{"compound": "triclinic O₁₂Y₄Zr₃", "space_group": "P-1", "system": "element: O, site: O3", "method": "BSE on r2SCAN", "depth of the O K edge's first peak under the conduction band by the Bethe-Salpeter equation [eV]": 1.0, "linear dichroism of the O K edge [Mb]": 1.97}
{"compound": "CuNbO3", "space_group": "C2/m", "system": "element: O, site: O2", "method": "BSE on r2SCAN", "depth of the O K edge's first peak under the conduction band by the Bethe-Salpeter equation [eV]": 1.0, "linear dichroism of the O K edge [Mb]": 5.46}
{"compound": "Sr3Ge2O7", "space_group": "I4/mmm", "system": "element: O, site: O1", "method": "BSE on r2SCAN", "depth of the O K edge's first peak under the conduction band by the Bethe-Salpeter equation [eV]": -1.1, "linear dichroism of the O K edge [Mb]": 4.48}
{"compound": "La2Si3O9", "space_group": "P-1", "system": "element: O, site: O2", "method": "BSE on r2SCAN", "depth of the O K edge's first peak under the conduction band by the Bethe-Salpeter equation [eV]": 0.5, "linear dichroism of the O K edge [Mb]": 2.15}
{"compound": "BiCuW2O8", "space_group": "P-1", "system": "element: O, site: O2", "method": "BSE on r2SCAN", "depth of the O K edge's first peak under the conduction band by the Bethe-Salpeter equation [eV]": 0.6, "linear dichroism of the O K edge [Mb]": 2.92}
{"compound": "triclinic Nb₆O₂₉Sr₁₄", "space_group": "P1", "system": "element: O, site: O10", "method": "BSE on r2SCAN", "depth of the O K edge's first peak under the conduction band by the Bethe-Salpeter equation [eV]": 1.5, "linear dichroism of the O K edge [Mb]": 1.73}
{"compound": "monoclinic Ba₂CeO₆Pb", "space_group": "P2₁/c", "system": "element: O", "method": "BSE on r2SCAN", "depth of the O K edge's first peak under the conduction band by the Bethe-Salpeter equation [eV]": 0.8, "linear dichroism of the O K edge [Mb]": 1.50}